First-principles data

crystal, system, functional, remark, γ_surf (mean of both faces) [J/m^2], relative energy with the bulk monoclinic (P21/c) phase set to zero [meV per cation], absolute vacuum-level difference between the two surfaces [eV]
unsupported 4-cation-layer (110) slab cleaved from ferroelectric o-Hf₀.₅Zr₀.₅O₂ (Pca21), "c-axis polarization, alternating hafnium and zirconium planes, uncovered surfaces", LDA on r²SCAN+rVV10 geometries, not checked against measurements; it may have no barrier to the lower form; only metastable, 1.71, 1025.3, 0.00